Calculated properties

Crystal, Space group, Functional, Result
MnNiP₂, #31, DFT (r2SCAN), Vzz at the Mn nucleus 2.68 ×10²¹ V/m²; η of the EFG at Mn 0.93; absolute value of the nuclear quadrupole coupling constant of manganese 21.4 MHz; highest NQR transition frequency for Mn 5.73 MHz; Vzz at the Ni nucleus -1.53 ×10²¹ V/m²; η of the EFG at Ni 0.29
BiPaSe₄, #10, r2SCAN+rVV10, occupation n_4p per Se atom 4.3; mean energy of the filled selenium 4p states measured from the valence band edge -1.71 eV
Ti₂NbGa₃, #65, DFT (r2SCAN), imaginary part of the interband dielectric function at 3 eV 14; imaginary part of the interband dielectric function at 5 eV 12
Dy₃CuGeS₇, #173, DFT (r2SCAN), distance between the nearest germanium and sulfur atoms 2.19 angstrom; distance between the nearest copper and sulfur atoms 2.22 angstrom; distance between the nearest dysprosium and sulfur atoms 2.73 angstrom
Fe₅Ga, #65, DFT (r2SCAN), reflectance (λ = 450 nm) 50 %; reflectance (λ = 550 nm) 53 %; reflectance (λ = 633 nm) 55 %; reflectance (λ = 650 nm) 56 %
Pb3Y2Sn3S12, Pmc21, DFT (r2SCAN), me* along a 0.31 m_0; effective mass of electrons along the crystallographic c axis 0.37 m_0; effective electron mass in the b direction 0.61 m_0
BaAgN, #12, r2SCAN+rVV10, Vzz at the Ag nucleus 11.3 ×10²¹ V/m²; η of the EFG at Ag 0.10; Vzz at the Ba nucleus -10.3 ×10²¹ V/m²; η of the EFG at Ba 0.52; absolute value of the nuclear quadrupole coupling constant of barium 58.8 MHz; highest NQR transition frequency for Ba 30.7 MHz
Ca2CrTa2O8, P-1, hybrid DFT (HSE06), highest Cr on-site moment magnitude within atom-centered spheres 3.07 μB
C26H20O4, P-1, r2SCAN+rVV10, single-crystal elastic constant C45 -1.3 GPa; single-crystal elastic constant C46 -1.1 GPa; single-crystal elastic constant C56 1.4 GPa
Y3MgAg3In2, Amm2, DFT (r2SCAN), Vzz at the Mg nucleus 0.21 ×10²¹ V/m²; η of the EFG at Mg 0.54; absolute value of the nuclear quadrupole coupling constant of magnesium 0.994 MHz; highest NQR transition frequency for Mg 0.284 MHz; Vzz at the In nucleus -7.22 ×10²¹ V/m²; η of the EFG at In 0.13
Sr₄CaFe₅O₁₅, #83, r2SCAN+U, magnetic moment per atom 0.80 μB per atom
C₁₈H₁₂Lu₂O₁₄, #2, r2SCAN+rVV10 shifted to the HSE06 gap, 589 nm refractive index along an indicatrix axis inclined at 28° to b 1.69; refractive index n at 23° from [100] (λ = 589 nm) 1.74; principal index of refraction at λ = 589 nm with vibration direction 41° from c 1.92
BaIn₄Ga₃, #123, DFT (r2SCAN), imaginary part of the interband dielectric function at 0.5 eV 108; imaginary part of the interband dielectric function at 0.75 eV 50; imaginary part of the interband dielectric function at 1 eV 31; imaginary part of the interband dielectric function at 1.25 eV 28; imaginary part of the interband dielectric function at 1.5 eV 24; imaginary part of the interband dielectric function at 2 eV 27
rubidium pentasulfide, #19, r2SCAN+rVV10 shifted to the HSE06 gap, refractive index n along [100] at λ = 589 nm 2.29; nb(589 nm) 2.16; nc(589 nm) 2.16
Hf₄Pd₇Ga₆, #229, DFT (r2SCAN), occupation n_4p per Ga atom 2.3; EF-referenced center of mass of the occupied Ga 4p partial DOS -3.41 eV
V5WMo6, Immm, DFT (r2SCAN), lightness in the CIE L*a*b* color space 81; CIE 1976 a* coordinate -1; yellowness (b*) 2; CIELAB chroma 2